Simulation summary

1. reaction CoCp(CO)* → Co(Cp)* + CO* on Si-terminated CoSi2(111): rev-vdW-DF2 stretched Co-C bond length in the TS geometry (bond breaking) 2.74 Å, magnitude of the imaginary vibrational wavenumber at the saddle point, slab kept rigid 52 1/cm, Bader charge on the adsorbate in the transition state (net) -0.43 e, ZPVE correction to the forward barrier height -0.02 eV
2. gas-phase electron-impact dissociative ionization e + AlH(SiH3) → AlH⁺ + SiH3 + 2e: B2GP-PLYP-D3(BJ)//ωB97X-D3(BJ) (remark: not checked against measurements) Eth (thermochemical, 0 K) 9.66 eV
3. RhAl(110) slab with one Zn atom substituted at the Rh site 4.3 Å below its Al/Rh-terminated surface: BEEF-vdW on rescaled rev-vdW-DF2 geometries (remark: the same calculation in rev-vdW-DF2 missed its lab check on pure metals) substitution energy of Zn for Rh relative to bulk Zn and bulk Rh 2.62 eV
4. HCl(ads) → Cl(ads) + H(ads) on Ir(111) at 5.8 nm⁻² O precoverage, in-plane cell area 1.03 nm²: harmonic transition-state theory on rev-vdW-DF2 (remark: this method missed its lab check on clean surfaces' barriers) log10 of the backward rate constant in site⁻¹ s⁻¹ at 300 °C and unit coverages 6.2
5. InGaZnO4 in a low-density amorphous state at 5.53 g/cm³, Ga atom (bonded to 4 O; 3.72 Å from the defect) at interstitial H (charge -1; as a hydroxyl; nearest metals Ga at 2.4 Å, Zn at 2.5 Å, Zn at 2.5 Å, Zn at 2.9 Å and Ga at 3.1 Å): r2SCAN (remark: such values missed their lab check; a learned potential made the glass; it may ionize in a larger cell; metals trap two of the electrons, and in HSE06 such forms are almost never as stable as charge +1; includes a lasting rearrangement of the glass) ⁷¹Ga quadrupole coupling constant (C_Q) 15.6 MHz, quadrupole asymmetry parameter η 0.52
6. h-BN-like GaN with 8.33% Sc substitution on the cation sublattice, layers constrained to be planar, on a wurtzite-phase (0001) template at +3% epitaxial strain, single quasirandom Ga44Sc4N48 supercell: HSE06 on r2SCAN+rVV10 geometries (remark: not checked against measurements) energy difference from the wurtzite film, E − E_film(wurtzite) 378.2 meV per formula unit
7. amorphous In-Ga-O with In:Ga = 1:1, Ga atom (neighbours O at 1.85, 1.91, 1.93, 1.95 and 1.96 Å; nearest metal Ga at 2.94 Å; 2.54 Å from the defect) at interstitial H (charge +1; as a hydroxyl; nearest metals Ga at 2.5 Å, Ga at 2.6 Å, In at 2.7 Å, In at 3.0 Å and In at 3.0 Å): r2SCAN (remark: not checked against measurements; a learned potential made the glass; without the cell's charged background, about 0.2 eV higher per unit of positive charge; with the core hole its sign may differ) initial-state Ga 1s core-level binding energy shift relative to the Ga average in the defect-free film -0.23 eV, Ga 1s BE shift (initial state only, same atom, defective minus pristine) 0.44 eV
8. alpha-Ga2O3, P dopant on a Ga site, defect charge of +2: HSE06 d(P–O) for the 3 closest O atoms 1.68 Å, k_stretch(P–O) for the 3 nearest O atoms 8.4 eV/Å², d(P–O) for the 4th–6th nearest O atoms 1.82 Å, k_stretch(P–O) for the 4th–6th nearest O -0.4 eV/Å²